Computed values

compound; space group; case; functional; remark; result
InGaZnO4; P2/m, No. 10; Sn_{In}-Vac_{Ga} complex, Ga and Zn ordered in rows, charge -1, spin 1/2, on the In site with 6 O at a mean 2.19 Å, about C1 symmetry, nucleus: Ga with 5 O at 1.81 to 2.14 Å, 2.14 Å from the atom with the most spin; HSE06; the isotropic part lacks core polarization; "principal value of A(⁶⁹Ga) closest to zero -52.2 MHz; ⁶⁹Ga A-tensor eigenvalue of intermediate magnitude -52.7 MHz; gallium-69 hyperfine parameter along the principal axis of strongest coupling -54.8 MHz"
monoclinic ZrO2; -; migration of the F_{O}–Vac_{O} pair, path: the lowest for long-range travel within one plane, charge +3; r2SCAN; "the pair may not be bound; not checked against measurements"; migration energy 1.27 eV
CoSi2(113) slab; -; fluorite structure, unreconstructed, terrace ending in a whole Si-Co-Si layer, vicinal to (111), second lowest-energy edge termination in PBEsol at midway chemical potentials, whose least coordinated atom is Si with 5 neighbours, stoichiometric; RPBE on rescaled PBEsol geometries; not checked against measurements; surface energy γ 1.84 J/m2
dissociation step SiH2OCH(CH3)2(a) → CH3CH(CH3)O(a) + SiH2(a) on the Si-terminated C49-TiSi2(021) slab (bulk cell with a < c < b); -; -; rev-vdW-DF2; this method missed its lab check; forward activation barrier from the adsorbed reactant 0.24 eV
gas-phase dissociative electron attachment e⁻ + RhMeF → RhF⁻ + CH3; -; -; r2SCAN-D4//ωB97X-D3(BJ); "not checked against measurements; a ground state's spin is unsure; an electronic state is unsure"; thermodynamic threshold energy at 0 K 0.85 eV
disordered RuO2 on Ru(0001) with an OH density of 3.8 nm⁻² (ruthenium native-oxide model); -; reaction MoCl5 → MoCl4* + Cl*, 1.57 nm² cell; optB88-vdW//r2SCAN+rVV10; "not checked against measurements; its electronic state is in doubt; one patch of a glass that a learned potential made; other bonds change too"; reaction energy before product desorption, relative to the separated reactants -2.41 eV
In2O3 (cubic, Ia-3) with a substitutional F content of 9.5×10²⁰/cm³ (2.08% of O lattice sites); -; periodic array of neutral dopants, at the undoped r2SCAN lattice, no spin-orbit coupling; HSE06 on r2SCAN geometries; not checked against measurements; "band velocity renormalization v/v_undoped at the Fermi surface (corrected for Brillouin-zone folding) 1.01; spectral weight of the band crossing EF after unfolding 99 %; F character of the band at the Fermi surface 0.6 %; projected weight of the undoped band on the atom to be replaced, at the Fermi surface 1.0 %"
MoSi2; I4/mmm; free-standing 0.68 nm thick (110) film, 3 atomic layers, with 5.6 N atoms/nm² adsorbed in an ordered layer on the top face, 300 K, current along [1-1-1]; RPBE on rescaled r2SCAN geometries; not checked against measurements; "ballistic conductance per unit width at E − EF = -0.2 eV 3.99 G₀/nm; ballistic conductance per unit width at E − EF = -0.1 eV 4.43 G₀/nm; ballistic conductance per unit width at E − EF = +0.1 eV 3.20 G₀/nm; ballistic conductance per unit width at E − EF = +0.2 eV 2.84 G₀/nm"
RuCp2 adsorbed on Al-terminated RuAl(100); -; -; r2SCAN+rVV10//rev-vdW-DF2; the same calculation in rev-vdW-DF2 missed its lab check; "E_ads (negative if bound) -0.62 eV; formation energy with Ru(s), CH4(g) and H2(g) as reference states 12.75 eV"
Al3Sc; Pm-3m; interstitial Sc; r2SCAN; "not checked against measurements; its lowest form is Sc on Al's site plus Al interstitial"; "effective defect formation energy in the stoichiometric compound at 300 °C 4.33 eV; binding energy for Sc on Al's site and Al interstitial (positive if bound) 0.53 eV"
Ta(CH3)Cl adsorbed on the Si-terminated TaSi2(10-12) surface; -; -; rev-vdW-DF2; -; "d(Ta_ads–Si_surf), shortest 2.56 angstrom; shortest bond from adsorbate Ta to surface Ta 2.98 angstrom; d(C_ads–Ta_surf), shortest 2.61 angstrom; d(H_ads–Ta_surf), shortest 2.21 angstrom; intra-adsorbate Ta–C bond length 2.23 angstrom; d_max(C-H) within the adsorbate 1.13 angstrom"
electron-impact ion-pair formation from gas-phase MoSCl3 giving MoSCl2⁺ and Cl⁻; -; -; r2SCAN-D4//ωB97X-D3(BJ); not checked against measurements; thermodynamic threshold energy at 0 K 8.58 eV
aluminum- and gallium-doped Pca2_1 Hf0.5Zr0.5O2 with the two dopants on 3.12% and 3.12% of the cation sites respectively and 1.56% of the O sites vacant for charge compensation; -; stress-free, one quasi-random Hf15Zr15AlGaO63 cell, single domain, axis 1 the long one and 3 along the polarization as counted from fluorite; PBEsol; not checked against measurements; "piezoelectric strain coefficient d33 -2.4 pm/V; piezoelectric strain coefficient d31 -4.9 pm/V; piezoelectric strain coefficient d32 -2.2 pm/V; piezoelectric strain coefficient d15 -7.6 pm/V; piezoelectric strain coefficient d24 18.4 pm/V; effective thin-film piezoelectric constant d33,f, clamped in plane, along c -4.37 pm/V"
clean Cu2O(111) surface; -; ordered monolayer of the phosphonic acid C6H2F5O3P (R-PO(OH)2 → RPO3H* + H*, R = pentafluorophenyl, H* on a surface anion), 2.15 molecules per nm², 2 per cell; BEEF-vdW on rev-vdW-DF2 geometries; "this kind of calculation missed its lab check; such changes were mostly too negative; a non-stoichiometric surface may be more stable; a proton has passed between the heads, so the equation gives their average form; includes a rearrangement of the surface"; coating-induced vacuum level shift without band bending 0.63 eV
zinc-blende SiC; -; Se_{C} center; r2SCAN with HSE06 band edges; a further charge may be stable; "upper limit of the stable charge-state range 2 e; lowest charge state that is stable 0.00 e"
a-InGaZnO (In:Ga:Zn = 1:3:6); -; "O atom (bonded to 1 Ga and 2 Zn; 3.81 Å from the defect) at interstitial H (charge -1; as H on metal; nearest metals Zn at 1.6 Å, Zn at 1.6 Å, In at 2.7 Å, Zn at 3.1 Å and Zn at 3.2 Å)"; r2SCAN; "such values missed their lab check; a learned potential made the glass; usually not the lowest form at this charge; includes a lasting rearrangement of the glass"; "electric quadrupole coupling constant C_Q of the O-17 nucleus 5.57 MHz; asymmetry parameter η of the electric field gradient tensor 0.67"